According to scalar-relativistic MP2, an isolated neutral Ti–Mo atom pair (lowest electronic state found, relative to the separate atoms) (remark: not checked against measurements; far from CCSD(T), as second order isn't enough) has an interaction energy (1.2 Å apart) of 30.92 eV, an interaction energy (1.3 Å apart) of 14.75 eV, an interaction energy (1.4 Å apart) of 4.740 eV, an interaction energy (1.5 Å apart) of -1.198 eV, an interaction energy (1.6 Å apart) of -4.420 eV and an interaction energy (1.8 Å apart) of -4.813 eV.
At the ωB97M-V//r²SCAN+rVV10 level, pyridine adsorbed on fluorinated wurtzite ZnO(10-10), with 11.9 F per nm² (coverage 0.75 per nm², intact) (remark: not checked against measurements; the surface is metastable, as it has a lower form; a bond of the surface opens) shows an adsorption energy (negative if bound) of -1.53 eV.
At the RPBE on rescaled PBEsol geometries level, the step along [1-10] on the (110) surface of RuAl [Pm-3m] (unreconstructed, one layer high, from the vicinal (5 5 -1) surface with terraces 14.9 Å wide, lowest-energy edge termination in PBEsol at midway chemical potentials, whose least coordinated atom is Al with 7 neighbours, with 0.5 more Al atoms per period than the crystal and its terraces would have) (remark: the same calculation in r2SCAN+rVV10 missed its lab check; not converged with the slab's thickness or the k-mesh) shows a step formation energy per period (chemical potentials midway between the pure elements' limits) of 175 meV, a step formation energy per length (chemical potentials midway between the pure elements' limits) of 41.0 meV/Å, a step formation energy per period (Ru-rich, at pure Ru's chemical potential) of 490 meV and a step formation energy per period (Al-rich, at pure Al's chemical potential) of -139 meV.
At the r2SCAN level, O vacancy with added S near the amorphous Al$_2$O$_3$/amorphous InGaZnO$_4$ interface (1.5 Å into the amorphous InGaZnO4 from interface 1) (remark: one site in one model; a metastable level in HSE06; the glass itself may hold the carrier; the same calculation in HSE06 missed its lab check) shows a transition level above valence band of amorphous InGaZnO4 (+1/0) of 0.36 eV.